crystal, space group, method, lowest optical-branch frequency at the BZ center (negative for an imaginary mode) [cm-1]
TiZrBi, P4/nmm, vdW-DF3-opt2, 33.42